Computed values

At the harmonic transition-state theory on rev-vdW-DF2 level, the reaction Ru(C6H6)(chd)* → Ru(cyclo[CH2CHCHCHCHCH])(C6H6)* + H* on Ru(10-15) precovered with 5.9 NH per nm² (1.69 nm² cell, chd: 1,3-cyclohexadiene) (remark: this method missed its lab check on clean surfaces' barriers; the barrier may be far too high, as the path may not begin at the reactant's lowest pose; the layer rearranges into a higher form than its reference, and a lower one may exist; the search may have missed a lower arrangement of the layer; DFT didn't follow the whole path; may be too fast, as any rise to the separated fragments isn't counted) shows a log10 of the probability of reaction per impinging gas molecule at 300 °C, provided the layer does not block it of 0.0.

At the harmonic transition-state theory on r2SCAN+rVV10//rev-vdW-DF2 level, I2* → 2 I* on Ni/Si-terminated NiSi(111) with 13.0 O atoms per nm² preadsorbed (1.16 nm² surface supercell) (remark: the same calculation in rev-vdW-DF2 missed its lab check on clean surfaces' barriers; the layer has a lower arrangement that the search missed; the surface itself rearranges; counts from the reactant's rearranged layer; the top may be too high, as its layer is in a higher form than the reactant's; may include a further rebuilding of the surface; any barrier to entering the layer is left out; only an estimate, as no saddle converged) shows a log10 of the probability of reaction per impinging gas molecule at 300 °C, provided the layer does not block it of 0.0.

At the harmonic transition-state theory on optB88-vdW//rev-vdW-DF2 level, F transfer to the surface (MoF₆* → MoF₅* + F*) on the Si-terminated (112) slab of tetragonal MoSi₂ with a preadsorbed Cl layer of 6.5 atoms nm⁻² (1.24 nm² surface supercell) (remark: the same calculation in rev-vdW-DF2 missed its lab check on clean surfaces' barriers; the surface itself rearranges; the layer rearranges into a higher form than its reference, and a lower one may exist; may include a further rebuilding of the surface; any barrier to entering the layer is left out; may be too fast, as any rise to the separated fragments isn't counted) shows a log10 of the probability of reaction per impinging gas molecule at 300 °C, provided the layer does not block it of 0.0.

At the harmonic transition-state theory on RPBE//rev-vdW-DF2 level, H transfer to the surface (SiH₃CH₃* → SiH₂CH₃* + H*) on the Si-terminated TaSi₂(101̄2) slab with a preadsorbed Cl layer of 9.2 atoms nm⁻² (1.53 nm² surface supercell) (remark: the layer has a lower arrangement that the search missed; the surface itself rearranges; the layer rearranges into a higher form than its reference, and a lower one may exist; may include a further rebuilding of the surface; the layer is metastable) shows a log10 of the probability of reaction per impinging gas molecule at 300 °C, provided the layer does not block it of -22.1.

At the harmonic transition-state theory on RPBE//rev-vdW-DF2 level, the reaction HI* → H* + I* on Mo(110) precovered with 1.1 PhMe per nm² (1.75 nm² cell) (remark: any barrier to entering the layer is left out) shows a log10 of the probability of reaction per impinging gas molecule at 300 °C, provided the layer does not block it of -0.8.

At the harmonic transition-state theory on r2SCAN+rVV10//rev-vdW-DF2 level, the elementary step SiH₃Cl* → SiH₃* + Cl* on the Ir-precovered (19.1 per nm²) Si-terminated IrSi(011) surface, axes b < a < c (1.57 nm² surface supercell) (remark: the same calculation in rev-vdW-DF2 missed its lab check on clean surfaces' barriers; the path may rise further; only an estimate, as no saddle converged; may be too fast, as any rise to the separated fragments isn't counted; a reactant or product has no intact minimum; further bonds break past the saddle) shows a log₁₀ of the surface reaction probability per collision from the gas phase at 300 °C of 0.0.

At the harmonic transition-state theory on optB88-vdW//rev-vdW-DF2 level, the reaction AlCpI2* → AlCpI* + I* on Al/Cu-terminated η2-CuAl(001) (axes b < c < a) (remark: the same calculation in rev-vdW-DF2 missed its lab check on barriers; the barrier may be too low, as DFT didn't follow the whole path) shows a log₁₀ of the surface reaction probability per collision from the gas phase at 300 °C of 0.0.

According to harmonic transition-state theory on RPBE//rev-vdW-DF2, the AlCl₃* → AlCl₂* + Cl* step on a NiAl(110) slab with Al/Ni termination and 1.2 iPr-amd per nm² already adsorbed (1.64 nm² cell, iPr-amd: N,N'-diisopropylacetamidinate) (remark: the barrier may be too high, as the path starts above the reactants' lowest state; may be too fast, as any rise to the separated fragments isn't counted) has a log10 of the probability of reaction per impinging gas molecule at 300 °C, provided the layer does not block it of -8.6.

At the harmonic transition-state theory on r2SCAN+rVV10//rev-vdW-DF2 level, the reaction Al(CH3)3* → Al(CH3)2* + CH3* on Al-terminated θ-CuAl2(001) precovered with 3.8 (Cp) per nm² (1.83 nm² surface supercell) (remark: the same calculation in rev-vdW-DF2 missed its lab check on clean surfaces' barriers; the barrier may be far too high, as the path may not begin at the reactant's lowest pose; the surface itself rearranges; the layer rearranges into a higher form than its reference, and a lower one may exist; the search may have missed a lower arrangement of the layer) shows a log10 of the probability of reaction per impinging gas molecule at 300 °C, provided the layer does not block it of -11.9.

According to harmonic transition-state theory on optB88-vdW//rev-vdW-DF2, the step AlCl₂F* → AlCl₂* + F* on F-precovered IrAl(110) (Al/Ir termination, 11.7 F nm⁻²) (1.02 nm² surface supercell) (remark: the same calculation in rev-vdW-DF2 missed its lab check on clean surfaces' barriers; the layer has a lower arrangement that the search missed; the surface itself rearranges; the layer rearranges into a higher form than its reference, and a lower one may exist; may include a further rebuilding of the surface; any barrier to entering the layer is left out; only an estimate, as no saddle converged; may be too fast, as any rise to the separated fragments isn't counted) has a log10 of the probability of reaction per impinging gas molecule at 300 °C, provided the layer does not block it of -3.7.

According to harmonic transition-state theory on r2SCAN+rVV10//rev-vdW-DF2, the reaction Rh(MeCp)(chd)* → Rh(MeCp)* + chd* on Rh(100) (chd: 1,3-cyclohexadiene) (remark: the same calculation in rev-vdW-DF2 missed its lab check on barriers; the path may rise further; only an estimate, as no saddle converged) has a log₁₀ of the surface reaction probability per collision from the gas phase at 300 °C of 0.0.

According to harmonic transition-state theory on r2SCAN+rVV10//rev-vdW-DF2, RuH₂(PF₃)₄(ads) → RuH₂(PF₃)₃(ads) + PF₃(ads) on the Al-terminated (100) surface of RuAl at a CH₃CH(CH₂)CH₃ precoverage of 1.9 nm⁻² (1.61 nm² surface supercell) (remark: the same calculation in rev-vdW-DF2 missed its lab check on clean surfaces' barriers; any barrier to entering the layer is left out; may be too fast, as any rise to the separated fragments isn't counted; further bonds break past the saddle) has a log10 of the probability of reaction per impinging gas molecule at 300 °C, provided the layer does not block it of -3.2.